ZrScTi<sub>2</sub>Ni<sub>8</sub>In<sub>4</sub> (space group I4/mmm, #139) was studied in PET-OMat-S (machine-learned potential), where its E<sub>form</sub> equals -0.39 eV/atom.
La4CuO7 (space group C2/m) (at 20 GPa) was studied in r²SCAN, where its computed bandgap energy equals 0.00 eV.
Within PET-OMat-S (machine-learned potential), Eu<sub>3</sub>MgPt<sub>4</sub> (space group P4/mmm, #123) is found to have a V/N of 21.4 A^3/atom.
Ti<sub>3</sub>Co<sub>3</sub>RhAl (space group C222<sub>1</sub>, #20) was studied in GGA-PBEsol, where its magnetic moment per atom equals 0.28 μB per atom.
MoIr3 (space group P63/mmc) (-1.5% biaxial strain in the (0001) plane, other dimensions held) was studied in r²SCAN, where its mean in-plane stress (negative in compression) equals -14.25 GPa.
BaCa<sub>5</sub>O<sub>6</sub> (space group C2/m, #12) (-1.5% biaxial strain in the (001) plane) was studied in HSE, where its maximum first-shell bond length around calcium equals 2.489 angstrom and its (001) out-of-plane strain equals 0.942 %.
Within GGA-PBEsol, BaTiRuO<sub>6</sub> (space group P-31c, #163) is found to have a near-Fermi-level density of states (DOS, window half-width ≈ 0.4 eV) of 0.402 states/eV per atom, a spin polarisation near the Fermi level of 70.63 %, a maximum spin magnetic moment on a single atom of 1.284 μ_B and a configurational energy (P312 ordering taken as zero) of -0.042 meV/atom.
FeAlSn (space group I4mm, #107) (on the lattice of FeAlGe) was studied in r²SCAN, where its magnetic moment per atom equals 0.33 μB per atom.
NiAu (space group Pm-3m, #221) (on the lattice of PdAu) was studied in LDA (remark: doubtful), where its magnetic moment per atom equals 0.17 μB per atom.
Within GGA-PBEsol, Rh<sub>4</sub>CuZnGa<sub>2</sub> (space group P4/mmm, #123) (P4/mmm order with 33% unlike pairs) is found to have a computed bandgap energy of 0.00 eV.
Within LDA, Li2CdSiS2Se2 (space group Cc) is found to have a m<sub>h</sub>* (harmonic average over directions) of 0.848 mₑ.
Cs<sub>2</sub>CuAuI<sub>6</sub> (space group I4/mmm, #139) was studied in vdW-DF-C09, where its V/N equals 37.3 A^3/atom.
simple cubic Bi (space group Pm-3m) was studied in r2SCAN+rVV10, where its near-Fermi-level density of states (DOS, window half-width ≈ 0.2 eV) equals 0.511 states/eV per atom and its average Fermi velocity equals 18.07 10⁵ m/s.
YRu<sub>2</sub>Cd<sub>3</sub> (space group P6/mmm, #191) (at 20 GPa) was studied in SG4, where its V/N equals 17.2 A^3/atom.
Within BLYP, TaW<sub>6</sub>Co (space group P4/mmm, #123) (on the lattice of TaW6Mo) is found to have a computed bandgap energy of 0.00 eV.
VFe<sub>4</sub>AlSi<sub>2</sub> (space group R3m, #160) (R3m order with 50% unlike pairs) was studied in RPA@r2SCAN, where its energy relative to the R-3m ordering with 100% unlike pairs equals 31.70 meV/atom.
Ca3Fe2O4Cl2 (space group I4/mmm) was studied in PET-OMat-S (machine-learned potential) (remark: without LO-TO splitting), where its highest phonon wavenumber at q = 0 (without LO–TO splitting) equals 570 cm-1.
HfTi2N (space group Cmc21) was studied in r²SCAN, where its E<sub>form</sub> equals -1.06 eV/atom.
ilmenite-type ZnGeO<sub>3</sub> was studied in HSE, where its computed smallest valence-to-conduction band gap at the same k-point equals 4.551 eV and its 50th-percentile optical transition energy equals 12.17 eV.
Within PET-MAD-S 1.6 (machine-learned potential), HgAt2 (space group I-42d) is found to have a lowest Γ-point phonon frequency excluding acoustic modes (imaginary reported as negative) of 17.73 cm-1.
Within r²SCAN, KFeO<sub>3</sub> (space group Pm-3m, #221) (remark: doubtful) is found to have an E<sub>form</sub> of -1.30 eV/atom.
Mn3B4 (space group Immm) (+2% biaxial strain in the (010) plane) was studied in PBEsol+DMFT, where its largest long-lived d-shell local moment in the paramagnetic state equals 1.312 μ_B, its largest unscreened (instantaneous) d-shell local moment equals 2.253 μ_B and its quasiparticle mass enhancement equals 3.355.
Within PBEsol+SOC, Gd<sub>2</sub>SbO<sub>2</sub> (space group I4/mmm, #139) is found to have a near-Fermi-level density of states (DOS, window half-width ≈ 0.2 eV) of 0.151 states/eV per atom, a maximum spin magnetic moment on a single atom of 6.728 μ_B and a maximum absolute m<sub>orb</sub> over all atomic sites of 0.025 μ_B.
Ta6HfRu (space group I4/mmm) was studied in GGA-PBEsol, where its V/N equals 17.3 A^3/atom.